HSE06 + spin-orbit coupling gives CdS0.75Te0.25/GaSb on GaSb(110) a valence-band offset (CdS0.75Te0.25 minus GaSb) of -1.36 eV, a computed Eg(CdS0.75Te0.25) of 1.35 eV and a computed Eg(GaSb) of 0.593 eV.

a dielectric-dependent hybrid + spin-orbit coupling predicts that the Ca0.5Pb0.5HfO3/KNbO3 heterojunction on KNbO3(001) has a valence-band offset (Ca0.5Pb0.5HfO3 minus KNbO3) of 0.957 eV, a computed Eg(Ca0.5Pb0.5HfO3) of 4.34 eV and a computed Eg(KNbO3) of 2.89 eV.

HSE06 + spin-orbit coupling predicts that the GaN/In0.25Ga0.75N heterojunction on In0.25Ga0.75N(10−10) (remark: this method failed a lab check: barrier for holes) has a valence-band offset (GaN minus In0.25Ga0.75N) of -0.0239 eV.

HSE06 + spin-orbit coupling gives the In0.1875Al0.25Ga0.5625As0.3125Sb0.6875/In0.1875Al0.5Ga0.3125As0.3125Sb0.6875 heterojunction on GaAs0.25Sb0.75(001) a valence-band offset (In0.1875Al0.25Ga0.5625As0.3125Sb0.6875 minus In0.1875Al0.5Ga0.3125As0.3125Sb0.6875) of 0.134 eV and a computed Eg(In0.1875Al0.25Ga0.5625As0.3125Sb0.6875) of 0.755 eV.

HSE06 + spin-orbit coupling predicts that the GaN/In0.3125Al0.25Ga0.4375N heterojunction on In0.3125Al0.25Ga0.4375N(10−10) (remark: this method failed a lab check: barrier for holes) has a valence-band offset (GaN minus In0.3125Al0.25Ga0.4375N) of 0.162 eV.

HSE06 + spin-orbit coupling predicts that the Ge/In0.125Ga0.875As heterojunction on Ge(110) has a valence-band offset (Ge minus In0.125Ga0.875As) of 0.498 eV, a computed Eg(Ge) of 0.716 eV and a computed Eg(In0.125Ga0.875As) of 1.11 eV.

HSE06 + spin-orbit coupling gives the In0.25Ga0.75N/AlN heterojunction on GaN(0001) (remark: this method failed a lab check: barrier for holes) a valence-band offset (In0.25Ga0.75N minus AlN) of 0.764 eV.

HSE06 + spin-orbit coupling gives Al0.3125Ga0.6875N/Al0.125Ga0.875N on ZnO(0001) (remark: this method failed a lab check: barrier for holes) a valence-band offset (Al0.3125Ga0.6875N minus Al0.125Ga0.875N) of -0.101 eV.